* MoW₃O₁₂ (molybdenum tungsten oxide) (Pm, No. 6): HSE06 shortest W–neighbor distance in the first coordination shell 1.744 Å
* W-Nb-Mo compound W₄Nb₃Mo (Cm, No. 8): r²SCAN shortest W–neighbor distance in the first coordination shell 2.745 Å, longest W–neighbour distance in the first coordination sphere 2.812 Å
* Fr₂WOCl₅ (I4mm, No. 107), (001)-plane biaxial strain: +2%: r²SCAN (remark: doubtful: two programs disagree under PBEsol) shortest W–neighbor distance in the first coordination shell 1.702 Å, longest W–neighbour distance in the first coordination sphere 1.702 Å
* WOF3 (Cmcm), +2.4% biaxial strain in the (100) plane, other dimensions held: r2SCAN+rVV10 (remark: doubtful: two programs disagree under rVV10) shortest W–neighbor distance in the first coordination shell 1.850 Å
* Ta2WO8 (Cm): PBEsol (remark: doubtful) shortest W–neighbor distance in the first coordination shell 1.768 Å, longest W–neighbour distance in the first coordination sphere 2.107 Å